Calculated properties

Calculations on TaBa2RbO5 (space group Immm, no. 71) with HSE06 yield a V/N of 17.7 A^3/atom.
Calculations on Cu3Ag4 (space group C2/m, no. 12) with r2SCAN yield a mean density of states in a window of roughly ±0.2 eV centred on EF of 0.269 states/eV per atom.
With vdW-DF, we obtain for a neutral Li interstitial (Li_i) in W3NbSe5Te3 (space group P3m1, no. 156) (calculated in a cell of 36 atoms) a mean density of states in a window of roughly ±0.4 eV centred on EF of 0.327 states/eV per atom.
Calculations on Rb2TeBr2Cl2I2 (space group C2/m, no. 12) with PBEsol yield a directionally averaged hole effective mass (harmonic mean) of 1.046 mₑ, a polycrystalline shear modulus in the Voigt-Reuss-Hill approximation of 4.79 GPa, a Hill-averaged Young's modulus of 12.46 GPa, a largest normal-mode wavenumber at the simulation cell's Brillouin-zone center of 247.7 1/cm, a formation energy referenced to the I4/m phases of Rb2TeBr4I2 and Rb2TeCl4I2 of 0.220 meV atom⁻¹ and a Poisson's ratio (Voigt–Reuss–Hill average) of 0.301.
With r2SCAN, we obtain for a neutral Al vacancy in ZrNbAl4 (space group F-43m) (24-atom cell, from the pure elements) an energy of formation of 0.95 eV.
Calculations on the (101) facet of ZnRh5W4 (space group P4/mmm, no. 123) (thickness t = 8.2 Å) with r2SCAN+SOC yield a mean density of states in a window of roughly ±0.2 eV centred on EF of 0.712 states/eV per atom.
Calculations on the (100) surface of Ni5Al3 (space group Pbam) (4.9 Å film) with BLYP (remark: doubtful: it includes the strain energy of another functional's geometry) yield a surface energy σ of 1.68 J m⁻².
With r2SCAN, we obtain for VSnS3Te (space group P3m1) a mean density of states in a window of roughly ±0.4 eV centred on EF of 0.335 states/eV per atom, a spin polarization ratio near the Fermi energy of 74.13 % and a maximum site-projected spin moment of 1.439 μ_B.
With mBJ, we obtain for Sr2CaV2O8 (space group Cm) (remark: doubtful) a me* of 3.28 mₑ.
With r2SCAN+SOC, we obtain for a Si substitutional on Al (Si_Al) in AlTa2TiC2 (space group P63/mmc, no. 194) (1/8 substitution) a mean density of states in a window of roughly ±0.4 eV centred on EF of 0.268 states/eV per atom.
With r2SCAN, we obtain for ordered Si3.5Ge1.5C2 (space group P1, no. 1) a lattice parameter along the a axis of 3.376 angstrom, a lattice parameter b of 4.825 angstrom and a cell length c of 12.53 angstrom.
With r2SCAN, we obtain for a neutral Zn-on-Mg antisite defect (Zn_Mg) (next to 8 Ba and 6 Mg) in ordered BaMg0.75Zn0.25 (space group P4/mmm, no. 123) (calculated in a cell of 32 atoms) a mean density of states in a window of roughly ±0.4 eV centred on EF of 0.896 states/eV per atom.